First-principles data

## rhodium in P6<sub>3</sub>/mmc
PET-MAD-S 1.6 (machine-learned potential) results
lowest ω<sub>opt</sub>(Γ) (< 0 if imaginary): 87.92 cm-1

## NbMo<sub>2</sub>Ru in Ama2
PET-OMAD-S (machine-learned potential) results
VRH shear modulus G: 86.61 GPa
Hill-averaged Young's modulus: 231.8 GPa
Poisson's ratio (Voigt–Reuss–Hill average): 0.338
longitudinal sound velocity v<sub>l</sub> (polycrystalline): 5.859 km s⁻¹
speed of sound (shear waves, polycrystal): 2.897 km s⁻¹
elastic Debye temperature θ<sub>D</sub>: 388.1 K

## NaLi2Lu3S6 in C2/m
DFT (r2SCAN) results
remark: doubtful
CBM effective mass: 0.47 m_e

## Ta<sub>2</sub>VCo<sub>2</sub>Ni in C2/m
DFT-PBEsol results
average DOS within approximately ±0.2 eV of the Fermi level: 1.077 states/eV per atom
VRH shear modulus G: 126.4 GPa
Hill-averaged Young's modulus: 325.2 GPa
Poisson's ratio (Voigt–Reuss–Hill average): 0.286
longitudinal sound velocity v<sub>l</sub> (polycrystalline): 5.761 km s⁻¹
speed of sound (shear waves, polycrystal): 3.153 km s⁻¹

## Au<sub>3</sub>Cu in Cmmm
MACE-MPA-0 (machine-learned potential) results
formation energy per atom: 0.0 eV per atom
measured: Au3Cu (phase not stated): formation enthalpy = -16.1 kJ/mol (298 K)

## InAlPAs in Pmm2
DFT (r2SCAN) results
lowest ω<sub>opt</sub>(Γ) (< 0 if imaginary): 85.41 cm-1
Tr(κ<sub>L</sub>)/3 at 300 K: 30.74 W m-1 K-1
κ<sub>l</sub>,avg (300 K, no isotope scattering): 30.84 W m-1 K-1

## BaCaLi<sub>2</sub>Zn<sub>2</sub> in P-3m1
hybrid DFT (HSE06) results
average DOS within approximately ±0.2 eV of the Fermi level: 0.673 states/eV per atom

## BePbSb<sub>2</sub> in I-42d, -1% biaxial strain in the (100) plane
DFT (r2SCAN) results
lattice parameter c: 12.27 Å
mass per unit volume: 6.576 g/cm³
mean nearest-neighbour (NN) spacing: 2.567 Å
distance from antimony to the closest atom in its first coordination shell: 2.453 Å
first-shell Sb bond distance (max.): 2.454 Å
strain perpendicular to the (100) plane: 0.913 %

## Mo5W4 in P-3m1
hybrid DFT (HSE06) results
volume: 16 A^3/atom

## LiBaP in P4/nmm
DFT (r2SCAN) results
volume: 25 A^3/atom

## Fe<sub>2</sub>CoNiPd<sub>4</sub>P<sub>4</sub> in I-42m
MACE-MPA-0 (machine-learned potential) results
lowest ω<sub>opt</sub>(Γ) (< 0 if imaginary): 65.96 cm-1

## Mg<sub>2</sub>Ga<sub>2</sub>Se<sub>3</sub>Te<sub>2</sub> in P-3m1
DFT (LDA) results
calculated energy band gap: 0.9 eV